Computed values

We ran PBEsol on the band of the bend of OH bonded to two Al and Hf (the higher in wavenumber of 2 such; one mode per cell) at the reacting site after the step O-H* + HfI4 → O-HfI3* + HI on α-Al2O3(0001) (hydroxylated, bridging OH: 15.3 nm⁻²) (1.4 nm² supercell) (remark: such values missed their lab check in r2SCAN+rVV10; the product may have lower forms) and found that its band position (harmonic approximation) is 1092 1/cm.

We ran LAK on r2SCAN geometries on a Ga atom (bonded to 4 O; 3.41 Å from the defect) at interstitial H (charge -1; as H on metal; nearest metals Ga at 1.6 Å, Ga at 2.4 Å, In at 2.4 Å, Zn at 2.5 Å and Zn at 3.2 Å) in amorphous In-Ga-Zn oxide (In:Ga:Zn = 1:1:2) (remark: such values missed their lab check; a learned potential made the glass; usually not the lowest form at this charge; the sign means little, as η is near 1) and found that its C_Q(⁷¹Ga) is -8.3 MHz.

We ran HSE06 on r2SCAN geometries on an O atom (bonded to 1 In and 2 Ga; 3.34 Å from the defect) at an O vacancy (charge 0; the missing O was bonded to 2 In and 2 Ga; nearest metals Ga at 1.8 Å, In at 1.8 Å, Ga at 2.2 Å, In at 2.8 Å and Ga at 3.5 Å) in non-crystalline In-Ga oxide of metal composition In:Ga = 1:2 (remark: such values missed their lab check; a learned potential made the glass; includes a lasting rearrangement of the glass) and found that its ¹⁷O C_Q is 4.88 MHz.

When a Zn atom (bonded to 4 O; to 5 O without the defect; 2.23 Å from the defect) at an O vacancy holding one H (charge +1; as H on metal; the missing O was bonded to 2 In, 1 Ga and 1 Zn; nearest metals Ga at 1.8 Å, Zn at 2.2 Å, In at 2.6 Å, In at 2.8 Å and Ga at 3.3 Å) in amorphous InGaZnO4 (cooled at 270 K/ps) is calculated with LAK on r2SCAN geometries (remark: such values missed their lab check; a learned potential made the glass), the zinc-67 quadrupolar coupling C_Q is 25.4 MHz.

We ran r2SCAN-D4//ωB97X-D3(BJ) on the gas-phase dissociative ionization e⁻ + Ni(CO)2(NCMe) → Ni(CO)2⁺ + MeCN + 2 e⁻ (NCMe: acetonitrile) (remark: not checked against measurements; the double hybrid and the other functionals disagree) and found that its 0 K thermochemical limit for the reaction is 9.55 eV.

When As diffusion along the Σ9 (221)[1-10] symmetric tilt grain boundary in fcc Cu is calculated with r2SCAN (remark: this method missed its lab check), the excess energy of As on a substitutional site over the most favorable As configuration there is 0.00 eV, the substitutional arsenic–copper vacancy pair energy relative to the most stable arsenic state there is 0.48 eV and the energy of the As interstitial/interstitialcy relative to the lowest-energy As configuration there is 0.94 eV.

When breakdown of MoO(OH)F2 already adsorbed on molybdenum (110) into MoOF2* and OH* is calculated with RPBE//rev-vdW-DF2 (remark: the saddle has no imaginary mode on a rigid slab), the activation energy (E_a) relative to the adsorbed reactant state is 0.53 eV.

When the reaction Si2Cl6* → 2 SiCl3* on Si-terminated C49-TiSi2(021) (axes a < c < b) is calculated with r2SCAN+rVV10//rev-vdW-DF2 (remark: not checked against measurements), the reaction energy relative to isolated adsorbed species, without coadsorbate interactions is -1.37 eV.